First-principles data

According to SCAN, ordered Si₀.₅Ge₀.₅S₂ (space group I4̄) (-3% biaxial strain in the (100) plane, other dimensions held) has a computed Eg^dir of 3.058 eV.
At the HSE06+D3 level, ZrClI₃ (space group P6₃mc) shows a computed Eg^dir of 3.720 eV.
At the HSE06+D3 level, ordered WS₀.₅SeTe₀.₅ (space group P3m1) shows a computed Eg^dir of 1.291 eV.
At the r2SCAN+D3(BJ) level, ZrTeS2 (space group Pm) (+3% biaxial strain in the (001) plane, other dimensions held) shows a computed Eg^dir of 0.657 eV.
According to GW (G₀W₀@HSE06), scheelite SrWO₄ has a computed Eg^dir of 7.123 eV.
At the DD-RSH-CAM level, C₂₀H₁₄N₂O₈ (space group P1̄) (at 2 GPa) shows a computed Eg^dir of 4.029 eV.
According to HSE06 hybrid DFT, orthorhombic CsPbBr₃ (-0.8% uniaxial strain along [010]) has a computed Eg^dir of 3.884 eV and a median photon energy hν for optical transitions of 6.951 eV.
According to HSE06 hybrid DFT, Li₅NBr₂ (space group Immm) (+3% biaxial strain in the (001) plane) has a computed Eg^dir of 3.338 eV, an energy difference ΔE with respect to the unstrained lattice of 6.279 meV per atom and a mean in-plane stress (negative in compression) of 1.942 GPa.
At the GW (G₀W₀@PBE) level, Ga₅AlP₂As₄ (space group Pmm2) shows a computed Eg^dir of 1.924 eV.
According to TM, ordered Y₃Sc₀.₅In₀.₅N₄ (space group P2/m) has a computed Eg^dir of 0.533 eV.
According to TASK, LiNbS3 (space group Amm2) has a computed Eg^dir of 1.451 eV.
At the BLYP level, the gallium aluminum arsenide GaAl₂As₃ (space group P3m1) shows a computed Eg^dir of 1.120 eV.